orthorhombic In4P3Sb (Amm2), -1.2% strain applied along the [010] axis
functional: SevenNet-0 (machine-learned potential)
strain energy E_s: 0.647 meV per atom
uniaxial stress (tension positive): -0.605 GPa

Bi2FeAlO6 (R3), +3% biaxial strain in the (0001) plane, other dimensions held
functional: DFT (PBEsol)
remark: not the ground state; doubtful: two programs disagree under PBEsol
strain energy E_s: 22.26 meV per atom

rhombohedral zinc tin nitride (R3m), (0001) biaxial strain, ε_∥ = +2%, ε_⊥ = 0
functional: r2SCAN+rVV10
strain energy E_s: 12.45 meV per atom
half-trace of the in-plane stress tensor (compression negative): 7.042 GPa

orthorhombic Al2CsGe2La (Pmm2), -1.2% isotropic strain within the (001) plane
functional: SevenNet-0 (machine-learned potential)
strain energy E_s: 1.465 meV per atom
half-trace of the in-plane stress tensor (compression negative): -0.727 GPa

CaF2-type cobalt disilicide, (001) biaxial strain, ε_∥ = +1.5%, ε_⊥ = 0
functional: PET-OMAD-S (machine-learned potential)
strain energy E_s: 7.701 meV per atom
half-trace of the in-plane stress tensor (compression negative): 6.230 GPa

orthorhombic Co3Fe2Ni3 (Pmmm), (001) biaxial strain, ε_∥ = +4.5%, ε_⊥ = 0
functional: SevenNet-0 (machine-learned potential)
strain energy E_s: 47.92 meV per atom
half-trace of the in-plane stress tensor (compression negative): 14.48 GPa

orthorhombic HfO8Ti2Zr (C222), +3% [010] uniaxial strain, lateral dimensions fixed
functional: PET-MAD-S 1.6 (machine-learned potential)
strain energy E_s: 7.342 meV per atom
uniaxial stress (tension positive): 6.124 GPa

tetragonal lanthanum copper oxyselenide (P4/nmm), +2% [100] uniaxial strain, lateral dimensions fixed
functional: DFT (PBEsol)
strain energy E_s: 3.543 meV per atom
uniaxial stress (tension positive): 3.358 GPa

tetragonal Ag6Mg (I4/mmm), +1% [100] uniaxial strain, lateral dimensions fixed
functional: EAM (force field)
strain energy E_s: 0.696 meV per atom
uniaxial stress (tension positive): 1.220 GPa

tetragonal La2MgO4 (I4/mmm), +2.4% [110] uniaxial strain, lateral dimensions fixed
functional: DFT (PBE)
strain energy E_s: 4.895 meV per atom
uniaxial stress (tension positive): 4.670 GPa

Co2RhNiP2 (P-62m), -1% uniaxial strain along [0001]
functional: MACE-MPA-0 (machine-learned potential)
strain energy E_s: 0.427 meV per atom
uniaxial stress (tension positive): -1.140 GPa

In3GaSe3S (P3m1), +2.4% biaxial strain in the (0001) plane
functional: r2SCAN+rVV10
strain energy E_s: 8.958 meV per atom
half-trace of the in-plane stress tensor (compression negative): 2.098 GPa

delafossite CuO2Rh (R-3m), (0001) biaxial strain, ε_∥ = +3.6%, ε_⊥ = 0
functional: DFT (PBE)
strain energy E_s: 27.05 meV per atom
half-trace of the in-plane stress tensor (compression negative): 9.609 GPa

TaN (P-62m), -0.75% biaxial strain in the (10-10) plane
functional: PET-OMat-S (machine-learned potential)
strain energy E_s: 2.478 meV per atom
half-trace of the in-plane stress tensor (compression negative): -4.635 GPa

trigonal GeSi2Sn (P3m1), +2.25% [11-20] uniaxial strain, lateral dimensions fixed
functional: r2SCAN meta-GGA
strain energy E_s: 5.067 meV per atom
uniaxial stress (tension positive): 2.969 GPa

Al2PSb (P-4m2), -1.2% uniaxial strain along [100]
functional: PET-OMat-S (machine-learned potential)
strain energy E_s: 1.011 meV per atom
uniaxial stress (tension positive): -1.103 GPa